{"compound": "gas-phase dissociative electron attachment e⁻ + Mo(vtms)(CO)5 → Mo(CO)5⁻ + SiMe3(vinyl)", "system": "vtms: vinyltrimethylsilane", "method": "PBE0-D3(BJ)//ωB97X-D3(BJ)", "remark": "not checked against measurements", "Eth (thermochemical, 0 K) [eV]": -0.76}